Calculated properties

When a (100)-oriented TiNiSi2 surface (space group Pmn2_1) (7.6-Å-thick slab) is calculated with DFT-PBE, the surface formation energy is 1.4 J/m2.
We ran MACE-MPA-0 (machine-learned potential) on a (110)-oriented rock-salt InN surface (21.4-Å-thick slab) and found that its surface formation energy is 1.4 J/m2.
When a (11-20)-oriented MgCu3 surface (space group R-3m) (6.8-Å-thick slab) is calculated with EAM (force field), the surface formation energy is 0.9 J/m2.
When a (111)-oriented body-centered cubic Tl surface (9.2-Å-thick slab) is calculated with PET-OMAD-S (machine-learned potential), the surface formation energy is 0.4 J/m2. Measurements on Tl (phase not stated) find a mean surface energy of 0.56 J/m² (553 K).
We ran TPSS on the (010) surface of karrooite (MgTi2O5) (9.8-Å-thick slab) (remark: doubtful: it includes the strain energy of another functional's geometry) and found that its surface formation energy is 1.2 J/m2.
When a (11-20)-oriented CoAg surface (space group R-3m) (6.7-Å-thick slab) is calculated with DFT-PBEsol, the surface formation energy is 1.4 J/m2.
We ran r2SCAN+D4 on a (100)-oriented β-Li2SO4 surface (space group P2_1/c) (8.1-Å-thick slab) (remark: doubtful: it includes the strain energy of another functional's geometry) and found that its surface formation energy is 0.4 J/m2.
When a (010)-oriented Ti2CoCu surface (space group P2_1/m) (6.0-Å-thick slab) is calculated with DFT-PBEsol (remark: doubtful: it includes the strain energy of another functional's geometry), the surface formation energy is 2.1 J/m2.
We ran PET-OMat-S (machine-learned potential) on the (010) surface of FeNiB2 (space group Pmn21) (10.4 Å film) and found that its surface formation energy is 2.1 J/m2.
When a (001)-oriented monoclinic Ga2O3 surface (11.3-Å-thick slab) is calculated with DFT-PBEsol, the surface formation energy is 1.2 J/m2.
We ran r2SCAN+rVV10 on a (110)-oriented Pb4SSe3 surface (space group P4/mmm) (6.0-Å-thick slab) (remark: doubtful: it includes the strain energy of another functional's geometry) and found that its surface formation energy is 0.3 J/m2.
When a (001)-oriented B1 ZrN surface (9.2-Å-thick slab) is calculated with revPBE (remark: doubtful: it includes the strain energy of another functional's geometry), the surface formation energy is 1.2 J/m2.
We ran DFT-PBEsol on a (100)-oriented MgPb surface (space group C2/m) (11.0-Å-thick slab) and found that its surface formation energy is 0.5 J/m2.
When a (100)-oriented In2AlP3 surface (space group I-4m2) (4.1-Å-thick slab) is calculated with PW91 (remark: doubtful: it includes the strain energy of another functional's geometry), the surface formation energy is 0.6 J/m2.
When a (010)-oriented Rh2O3(II)-type In2O3 surface (11.2-Å-thick slab) is calculated with DFT-PBE, the surface formation energy is 1.2 J/m2.
When the (110) surface of FeNi2 (space group Pmmm) (4.0 Å film) is calculated with EAM (force field), the surface formation energy is 1.7 J/m2.